Calculated properties

Calculations on La2Cu2O2TeS (P4mm) with DFT-r2SCAN (remark: signs depend on the cell's orientation) yield a r51 Pockels coefficient of 2.92 pm/V, a r33 Pockels coefficient of 1.60 pm/V and a r13 Pockels coefficient of -0.64 pm/V. With r2SCAN and r2SCAN+rVV10, we obtain for AsTeSe2 (P1, No. 1) (remark: signs depend on the cell's orientation) a r11 Pockels coefficient of -6.84 pm/V, a r12 Pockels coefficient of -3.79 pm/V, a r62 Pockels coefficient of -3.39 pm/V, a r53 Pockels coefficient of -3.33 pm/V, a r21 Pockels coefficient of -2.40 pm/V and a r52 Pockels coefficient of -2.19 pm/V. With DFT-r2SCAN, we obtain for TiZr2Pb3O9 (P3m1, No. 156) a high-frequency dielectric constant of 5.87, an ε_ionic of 95.3, an optical index n of 2.42, a n_max − n_min of 0.084, a below-bandgap Fresnel reflectance of 0.173 and an electronic polarizability of 30.9 Å³ per formula unit. Calculations on Na2Ba2UO2S4 (P-1) with DFT-r2SCAN yield a shortest U–O bond length of 1.90 Å, a shortest Na–O bond length of 2.39 Å, a shortest U–S bond length of 2.67 Å and a shortest Ba–O bond length of 2.79 Å. With DFT-r2SCAN, we obtain for HfAgF6 (Fm-3m, No. 225) (remark: has imaginary modes; without LO-TO splitting) a highest-frequency Γ mode without LO–TO splitting of 655 1/cm. With r2SCAN+U, we obtain for NiGeO3 (Pmma, No. 51) (remark: has imaginary modes) a most negative phonon frequency of -59 1/cm, a maximum phonon wavenumber of 885 1/cm and an ω_LO,max at Γ of 869 1/cm. Calculations on FeGe (C2/m, No. 12) with DFT-r2SCAN yield an average self-force constant of Fe of 150 N/m and an average self-force constant of Ge of 126 N/m. With DFT-r2SCAN, we obtain for CaP6N12H4 (Cmce, No. 64) a constant-volume specific heat capacity at 298 K of 0.721 kJ/(kg K). Calculations on NiBr2 (R-3m) with r2SCAN+U+rVV10 yield a phonon contribution to the Helmholtz free energy (T = 50 K) of 25 meV per atom, a phonon contribution to the Helmholtz free energy (T = 100 K) of 21 meV per atom, a phonon contribution to the Helmholtz free energy (T = 200 K) of -1 meV per atom, a phonon contribution to the Helmholtz free energy (T = 298 K) of -35 meV per atom, a phonon contribution to the Helmholtz free energy (T = 600 K) of -181 meV per atom and a phonon contribution to the Helmholtz free energy (T = 1000 K) of -434 meV per atom. Calculations on K4P2S6·4H2O (P21/c) with DFT-HSE06 yield a high-frequency dielectric constant of 3.12, an optical index n of 1.77, a n_max − n_min of 0.027, a below-bandgap Fresnel reflectance of 0.077 and an electronic polarizability of 40.1 Å³ per formula unit. Calculations on Cd(CH4N2S)2(SCN)2 (P-1) with r2SCAN+rVV10 (remark: without LO-TO splitting) yield a highest-frequency Γ mode without LO–TO splitting of 3553 1/cm. Calculations on Hg2MgS3 (Cmc21, No. 36) with r2SCAN+rVV10 and r2SCAN yield a frequency ω of the strongest infrared-active mode of 217 1/cm, an intensity of the strongest IR band of 348 km/mol, an IR intensity summed over all modes of 2161 km/mol and a highest polar LO phonon frequency of 379 1/cm.